Within DFT-PBE, La$_{2}$O$_{2}$Se (I4/mmm, no. 139) is found to have a magnetic moment per atom of 0.00 Bohr magnetons per atom. Within DFT (r2SCAN), KPtSe (P$\bar{6}$m2, no. 187) is found to have a magnetic moment per atom of 0.00 Bohr magnetons per atom. Within DFT (r2SCAN), SmAu4In2 (I4/mmm, #139) (remark: 4f moments left out) is found to have a magnetic moment per atom of 0.00 Bohr magnetons per atom. Within DFT-PBE, ScNb$_{2}$Ga$_{2}$ (P4/nmm, no. 129) is found to have a magnetic moment per atom of 0.00 Bohr magnetons per atom. Within DFT (r2SCAN), ThRh$_{2}$B$_{2}$C (I4/mmm, no. 139) is found to have a magnetic moment per atom of 0.00 Bohr magnetons per atom. KAgO$_{2}$ (Pmmm, no. 47) was studied in r²SCAN+rVV10, where its magnetic moment per atom equals 0.00 Bohr magnetons per atom. Within r²SCAN+rVV10, LiAlTe2 (Cc) is found to have a magnetic moment per atom of 0.00 Bohr magnetons per atom. Within r²SCAN+U, NaMnCl$_{3}$ (I$\bar{4}$, no. 82) is found to have a magnetic moment per atom of 0.00 Bohr magnetons per atom. RbSbS$_{2}$ (R$\bar{3}$m, no. 166) was studied in DFT (r2SCAN), where its magnetic moment per atom equals 0.00 Bohr magnetons per atom. Within hybrid DFT (HSE06), CuCoF$_{6}$ (P312, no. 149) is found to have a magnetic moment per atom of 0.25 Bohr magnetons per atom. Within r²SCAN+rVV10, AlV$_{3}$O$_{6}$ (R3, no. 146) is found to have a magnetic moment per atom of 0.00 Bohr magnetons per atom. RhPtSi$_{2}$ (P2$_{1}$/m, no. 11) was studied in DFT (r2SCAN), where its magnetic moment per atom equals 0.00 Bohr magnetons per atom. MoAl$_{5}$ (R$\bar{3}$c, no. 167) was studied in DFT-PBE, where its magnetic moment per atom equals 0.00 Bohr magnetons per atom. Within BEEF-vdW, LaScTe$_{3}$ (Pnma, no. 62) is found to have a magnetic moment per atom of 0.00 Bohr magnetons per atom. Within r²SCAN+rVV10, Cs2CrSiN4 (F-43m, #216) is found to have a magnetic moment per atom of 0.00 Bohr magnetons per atom. NiCoMoO$_{6}$ (P312, no. 149) was studied in r²SCAN+U, where its magnetic moment per atom equals 0.33 Bohr magnetons per atom. SrZrO$_{3}$ (Imma, no. 74) was studied in hybrid DFT (HSE06), where its magnetic moment per atom equals 0.00 Bohr magnetons per atom. Within DFT (r2SCAN), Cs$_{2}$Rb$_{2}$OCl$_{2}$ (I4/mmm, no. 139) is found to have a magnetic moment per atom of 0.00 Bohr magnetons per atom. Within DFT (r2SCAN), HfOsBe (P-62m) is found to have a magnetic moment per atom of 0.00 Bohr magnetons per atom. NaBaTiNbO$_{6}$ (R3m, no. 160) was studied in DFT (r2SCAN), where its magnetic moment per atom equals 0.00 Bohr magnetons per atom. Within r²SCAN+rVV10, BiBO$_{3}$ (R$\bar{3}$c, no. 167) is found to have a magnetic moment per atom of 0.00 Bohr magnetons per atom. CsCdIn$_{3}$P$_{4}$ (Cm, no. 8) was studied in HSEsol, where its magnetic moment per atom equals 0.00 Bohr magnetons per atom. Within DFT (r2SCAN), CsAu (F$\bar{4}$3m, no. 216) is found to have a magnetic moment per atom of 0.00 Bohr magnetons per atom. Within DFT (r2SCAN), As2O5 (C2/c) is found to have a magnetic moment per atom of 0.00 Bohr magnetons per atom.